Simulation summary

With HSEsol, we obtain for monoclinic LiN₃ [No. 12] a formation energy of -0.12 eV/atom. In experiments on it, the formation enthalpy is 0.0285 eV/atom.
With r²SCAN+D4, we obtain for TlAsSe2 [P21/c] an a of 6.343 Å, a b-axis length of 23.992 Å, a lattice parameter c of 12.508 Å and a lattice angle β of 106.84 degrees.
Calculations on hexagonal CuGeLa₃Se₇ [No. 173] with HSE06 hybrid DFT yield a computed band-gap energy of 2.22 eV. Measurements on it find a band gap of 2.0 eV (hexagonal, approximate value).
With r2SCAN meta-GGA, we obtain for monoclinic Li₂SO₄·H₂O [No. 4] a formation energy of -1.73 eV/atom. Experimentally, it has a formation enthalpy of -414.2 kcal/mol for Li2SO4(H2O) (298 K).